DFT results

| Crystal | Symmetry | Case | Method | Remark | Total (electronic + ionic) dielectric constant | expt. |
|---|---|---|---|---|---|---|
| Ag2 C3 Cs2 Si1 | Pmm2 | - | r2SCAN | - | 7.1 | - |
| Ba1 Bi2 Ca1 Mg4 Sb2 | Cm | - | r2SCAN | - | 16.5 | - |
| B6 P1 Sb5 | P31m | +4.5% shear, axes [11-20] and [0001] | r2SCAN+D3(BJ)-ATM | doubtful | 11.1 | - |
| zincblende MgSe | F-43m | (111) biaxial strain, ε = -1.2% | r2SCAN | - | 6.6 | - |
| two-layer pseudowollastonite (CaSiO<sub>3</sub>) | - | biaxially strained by +2% in the (001) plane, cell otherwise fixed | PBEsol | - | 12.2 | unstrained CaSiO3 (α, C2/c): static permittivity = 6.82 (ceramic, at microwave frequency) |
| Cl6 Mg1 Sr1 Tl2 | R-3 | - | r2SCAN | - | 12.7 | - |
| CsTaOBrCl3 | P1 | - | PBEsol | - | 7.6 | - |
| Mg1 S2 Se2 Zn3 | Cmm2 | - | r2SCAN | - | 8.4 | - |